Compound  Symmetry  Theory  Electron effective mass m<sub>n</sub>* (density of states) [m₀]  Effective density of states for electrons at T = 300 K [per cm³]  Spacing of the two lowest CBs [eV]  Effective hole mass [m₀]  Hole density-of-states effective mass [m₀]  Effective density of states in the valence band at 300 K [per cm³]
RuSbAs  Pmn2<sub>1</sub>, orthorhombic  DFT-r2SCAN  1.4  4.2e+19  0.47  0.85  2.0  7.3e+19